First-principles data

DFT (r2SCAN) run on bare Si0.5Ge0.5(100), with buckled dimers (p(2×2)), recoil ejection of Si from the surface, kick along the outward normal to the Si atom, which has 3 Si-Ge bonds to the surface and lies 0.88 Å below the highest atom, 1.22 nm² cell at 0 K finished: mean length of its Si-Ge bonds to the surface (before the kick) = 2.39 Å